Compound; Symmetry; Case; Functional; Remark; Result
gas-phase reaction SiCl3(CH2CH2CH3) + Si(O)(OSiH3)3 → SiCl3(CH2CH2CH2) + Si(OH)(OSiH3)3; -; "second reactant: a molecular model of a non-bridging oxygen, which is an Si-O radical; surface modeled: silica"; PBE0-D3(BJ)//ωB97X-D3(BJ); not checked against measurements; enthalpy of reaction at 298 K -83.7 kJ/mol
gaseous ReMe3; -; name: trimethylrhenium; binary-encounter-Bethe (BEB) theory on Hartree-Fock orbitals with an ωB97M-V threshold; "not checked against measurements; Hartree-Fock's electronic state may differ from DFT's"; "peak value of the total electron ionisation cross-section Q_ion 15.3 Å²; electron ionization (EI) cross-section peak energy 70 eV"
MgAl2O4 spinel; #227; point defect As_{O}; DFT-r2SCAN; this charge state isn't settled; "distance between As and its nearest neighbor O in the +3 charge state 1.95 Å; As dopant offset from the lattice site at q = +3 1.09 Å"
initially clean Al(110) after adsorption of 6.7 Cl atoms per nm²; -; removal of one surface atom as AlCl(g), 0.90 nm² surface cell; RPBE//r2SCAN+rVV10; "not checked against measurements; an upper bound"; lowest removal energy found among the sites, with any ligands supplied by the surface 1.49 eV